{"compound": "pristine RuAl(110)", "system": "S atom (bonded to H and C, and to 2 Ru of the surface) of intact adsorbed BuSH, at a coverage of 1.00/nm²", "method": "r2SCAN+rVV10", "remark": "at best metastable, as a reacted form is lower", "d(S–H) [Å]": 1.36, "d(S–C) [Å]": 1.85, "shortest adsorbate–surface S–Ru distance [Å]": 2.29, "maximum S–Ru bond distance to the substrate [Å]": 2.30, "vertical distance above the highest heavy atom of the adsorbate-free surface [Å]": 1.9}
{"compound": "bare C54-TiSi2(001)", "system": "S atom (bonded to H and C, and to Ti of the surface) of intact adsorbed EtSH, coverage 0.64 per nm²", "method": "r2SCAN+rVV10", "remark": "the thin slab distorts; the surface is metastable, as it has a lower form", "d(S–H) [Å]": 1.35, "d(S–C) [Å]": 1.84, "adsorbate–surface S–Ti bond length [Å]": 2.56, "vertical distance above the highest heavy atom of the adsorbate-free surface [Å]": 2.6}
{"compound": "clean Si(100)-p(2×2) with buckled dimers", "system": "S atom (bonded to H and C, and to Si of the surface) of intact adsorbed MeSH, at a coverage of 0.85/nm²", "method": "r2SCAN+rVV10", "remark": "at best metastable, as a reacted form is lower", "d(S–H) [Å]": 1.37, "d(S–C) [Å]": 1.81, "adsorbate–surface S–Si bond length [Å]": 2.31, "vertical distance above the highest heavy atom of the adsorbate-free surface [Å]": 1.7}
{"compound": "Mo(110), with half a layer of O in threefold hollows (2×1)", "system": "S atom (bonded to H and C, and to 2 Mo of the surface) of intact adsorbed EtSH, coverage 0.89 per nm²", "method": "r2SCAN+rVV10", "remark": "at best metastable, as a reacted form is lower", "d(S–H) [Å]": 1.36, "d(S–C) [Å]": 1.83, "shortest adsorbate–surface S–Mo distance [Å]": 2.45, "maximum S–Mo bond distance to the substrate [Å]": 2.47, "vertical distance above the highest heavy atom of the adsorbate-free surface [Å]": 1.0}